Computed values

Formula; Symmetry; Case; Method; Remark; Result
manganese nickel germanide (Mn2Ni3Ge); #166; aluminum substituting for germanium, 1 in 4; PBEsol+DMFT; -; "long-time d-shell moment in the paramagnet (maximum over sites) 3.724 μB; max. instantaneous d moment 3.845 μB"
intermetallic CaYRh2; #123; -; PET-OMat-S (machine-learned potential); -; heat of formation -0.60 eV/atom
intermetallic MgY2Ag; #123; (110) surface, 7.8 Å film; DFT-HSE06; -; electronic DOS in a window of about ±0.2 eV centered on the Fermi energy 0.957 states/eV per atom
Sc4RhGa3; P4/mmm; (110) surface, 7.0 Å film; DFT-HSE06; -; calculated band-gap energy 0.00 eV
Hf5NbN6; R32; Ti substituting for Hf (site 2 of 2), 1 in 20; DFT-r2SCAN; -; ΔE_sub 0.31 eV
intermetallic NbSn; #63; (010) surface, 10.2 Å film; DFT-HSE06; -; calculated band-gap energy 0.00 eV
scandium silver selenide (ScAgSe2); #19; (100) surface, 6.0 Å film; HISS+SOC; -; VBM depth below vacuum 6.12 eV
iridium silicide (IrSi); #14; -; DFT-r2SCAN; -; electronic DOS in a window of about ±0.2 eV centered on the Fermi energy 0.091 states/eV per atom
yttrium scandium copper oxide (YScCu2O4); #164; (11-20) surface, 5.0 Å film; r²SCAN+rVV10; -; VBM depth below vacuum 3.95 eV
uranium iridium silicide (UIrSi3); #107; -; MS0; -; "electronic DOS in a window of about ±0.2 eV centered on the Fermi energy 0.743 states/eV per atom; spin polarization near the Fermi level 56.33 %; max. atomic spin moment ms 2.221 μB"
ZrSn3S4Se4; C2/m; -; HSEsol; -; "calculated largest gap near EF 0.723 eV; calculated electronic gap between occupied and empty levels 0.723 eV"
intermetallic FeCoPd2; #139; (100) surface, 3.7 Å film; DFT (LDA); -; work function φ 4.87 eV
OsClBr3; #9; -; mBEEF; -; max. atomic spin moment ms 1.401 μB
cadmium zinc sulfide (Cd2Zn3S5); #8; -; DFT-PBEsol; -; "a 6.761 Å; unit-cell parameter b 3.909 Å; unit cell dimension c 16.33 Å; density 4.516 g/cm^3; mean nearest-neighbour (NN) spacing 2.358 Å; mean interatomic distance between cadmium and its 4 nearest neighbouring atoms 2.486 Å"
niobium titanium oxide (NbTi3O8); #8; phosphorus substituting for oxygen (site 3 of 8), 1 in 24; DFT-PBEsol; -; electronic DOS in a window of about ±0.4 eV centered on the Fermi energy 0.399 states/eV per atom
CuAg2InTiSe4; #111; -; DFT (LDA); -; volume per atom 24.8 Å^3/atom
SnSTe; #74; (110) surface, 11.1 Å film; DFT-HSE06; -; calculated minimum vertical band gap 0.752 eV
scandium zirconium phosphide (ScZrP2); #166; tantalum substituting for zirconium, 1 in 7; DFT-r2SCAN; -; ΔE_sub 1.99 eV
CaAg2SiSe4; #23; (100) surface, 10.6 Å film; DFT-PBEsol; -; VBM depth below vacuum 5.09 eV
intermetallic Nb6Fe7; #166; hafnium substituting for niobium (8-fold site), 16.7% Hf; DFT-HSE06; -; "electronic DOS in a window of about ±0.4 eV centered on the Fermi energy 0.521 states/eV per atom; spin polarization near the Fermi level 35.90 %; total spin magnetic moment of the cell 16.33 μB; max. atomic spin moment ms 3.121 μB"
HfZr5P2As2; Cm; -; DFT-r2SCAN; -; volume per atom 20.1 Å^3/atom
CsTiO6I; #149; -; vdW-DF2; -; CBM effective mass 0.81 m_0
intermetallic Pt2Ni3; #166; cobalt substituting for platinum, 1 in 14; PBEsol+DMFT; -; "long-time d-shell moment in the paramagnet (maximum over sites) 1.182 μB; max. instantaneous d moment 1.753 μB"
LaBi3Fe4O12; Pm; -; SOGGA; doubtful: the moment doesn't fit the electron count, so bands are partly filled on this k-mesh; max. atomic spin moment ms 3.408 μB